* potassium metavanadate (Pbcm, No. 57): r2SCAN shear elastic modulus 12 GPa, elastic modulus 31 GPa
* NiSc2Sb2 (P-4m2, No. 115): r2SCAN shear elastic modulus 48 GPa, elastic modulus 122 GPa